DFT results

Sc8S5O7 in C2 / r²SCAN / mean distance from the O site to its 4 nearest neighbours 2.188 Å